crystal; system; functional; remark; result
gaseous MoCl3F3; -; ωB97X-D3(BJ); -; dipole moment μ 0.94 D
gaseous Ta(SiHClF)F4; -; ωB97X-D3(BJ); -; dipole moment μ 1.28 D
gaseous Sc(NH2NH)(MeCp)2; -; ωB97X-D3(BJ); -; dipole moment μ 2.50 D
gaseous SiBr3OCH2CH3; -; ωB97X-D3(BJ); -; dipole moment μ 2.15 D
gaseous RuH(cymene)(CH3O); cymene: p-cymene; ωB97X-D3(BJ); -; dipole moment μ 3.56 D
gaseous PtH(PH2)Cl2(CO)2; -; ωB97X-D3(BJ); -; dipole moment μ 2.15 D
gaseous Rh(GeH2Cl)Cl2; -; ωB97X-D3(BJ); -; dipole moment μ 1.63 D
gaseous Rh(SiHCl2)Cl2; -; ωB97X-D3(BJ); a ground state's spin is unsure; dipole moment μ 2.33 D
gaseous GeH2ISiH2I; -; ωB97X-D3(BJ); -; dipole moment μ 0.61 D
gaseous Ru(CO)(tBu-dad); name: carbonyl(1,4-di-tert-butyl-1,4-diazabutadiene)ruthenium; ωB97M-V without VV10//ωB97X-D3(BJ); a ground state's spin is unsure; μ 2.36 D
gaseous Si(CH2CH3)(N(CH3)2)3; -; ωB97X-D3(BJ); -; dipole moment μ 0.29 D
gaseous RuH(SiHCl2)(cod)(CO)2; cod: 1,5-cyclooctadiene; ωB97X-D3(BJ); -; dipole moment μ 7.23 D
gaseous Rh(C12H21Si)(C5H11Si)2 (C12H21Si has SMILES Cc1c(C)c([Si](C)(C)C)[c-](C)c1C, C5H11Si has SMILES [CH-]=C[Si](C)(C)C); from the crystal with space group P212121, 4 formula units per primitive cell; rev-vdW-DF2; -; "dipole moment μ 2.27 D; average Rh-C bond distance 2.209 Å"
gaseous Sc(SMe)3; name: tris(methanethiolato)scandium; ωB97M-V without VV10//ωB97X-D3(BJ); -; μ 1.56 D
gaseous Zr(N(CH3)2)3(CH3); -; ωB97X-D3(BJ); -; dipole moment μ 1.41 D
gaseous MoH(OSi(NH2)3)(CO)5; -; ωB97X-D3(BJ); -; dipole moment μ 1.58 D